| Formula | Space group | Functional | Result |
|---|---|---|---|
| SrY2AgAu2In3 | Amm2 | r2SCAN | density of states at the Fermi level 0.40 per eV per atom |
| La2In5Sn | Pbam, #55 | r2SCAN | calculated E_gap with SO coupling 0.00 eV |
| C6H20CuNiO16 | P-1 | r2SCAN+U+rVV10 | depth of the other spin channel's band edge below the valence band maximum 0.33 eV; opposite-spin CBM relative to the overall CBM 2.53 eV |
| Rb2Na3CuAs2 | P63/mmc, #194 | r2SCAN+rVV10 | m* of holes parallel to the (001) plane 3.0 mₑ; effective mass of holes in the c direction 1.4 mₑ |